A substitutional Co impurity in Ge (at the measured lattice, charge -1, spin 1, about C3v symmetry, nucleus: Ge with 1 Co at 2.39 Å and 3 Ge at 2.44 to 2.46 Å, 2.39 Å from the atom with the most spin) was studied in HSE06 (remark: sensitive to the k-mesh; rough, as it's sensitive to the k-mesh; the isotropic part lacks core polarization), where its isotropic component of the germanium-73 hyperfine tensor equals 9.93 MHz and its uniaxial part (A∥ − A_iso)/2 of the Ge-73 hyperfine tensor equals 4.72 MHz.
Within PBEsol on HSE06 geometries, an Y-for-Ge substitution next to an Y-for-Ge substitution in hexagonal GeO2 (charge -1, spin 1/2, about C1 symmetry, nucleus: Ge with 4 O at 1.73 to 1.77 Å, 2.81 Å from the atom with the most spin) (remark: this charge is never the stable one; the isotropic part lacks core polarization) is found to have an isotropic component of the germanium-73 hyperfine tensor of 1.73 MHz and a uniaxial part (A∥ − A_iso)/2 of the Ge-73 hyperfine tensor of 0.05 MHz.
A Hg-for-Si substitution in zinc-blende Si0.5Ge0.5 (an ordered alloy, charge -1, spin 1/2, about Cs symmetry, nucleus: Ge with 4 Si at 2.40 to 2.41 Å, 3.82 Å from the atom with the most spin, mean of 2 alike) was studied in HSE06 (remark: sensitive to the k-mesh; the isotropic part lacks core polarization), where its isotropic component of the germanium-73 hyperfine tensor equals -8.53 MHz and its uniaxial part (A∥ − A_iso)/2 of the Ge-73 hyperfine tensor equals -2.14 MHz.